[DFT-HSE06] Sn3P4 in R-3m, (11-20) surface, 6.1 Å film (remark: doubtful: it includes the strain energy of another functional's geometry): surface energy = 0.51 J/m²
[DFT-r2SCAN] Cr2Rh3Pt4 in C2/m, (100) surface, 8.1 Å film (remark: not the ground state; doubtful): mean distance to the nearest neighbour = 2.624 Å, distance between the film's outermost nuclei = 6.580 Å, shortest distance between two atoms = 2.595 Å
[DFT-r2SCAN] Fe6Al3InSi6 in P1: formation energy = -0.21 eV per atom
[DFT-r2SCAN] WMoSi₃C₅ in R3m, Ge substituting for C (next to 1 Mo and 3 Si), sublattice concentration 1/20 (remark: doubtful: the average over energy may be far from the value at the Fermi level itself, and can even change the other way): density of states within about 0.4 eV of the Fermi level = 0.361 states/eV per atom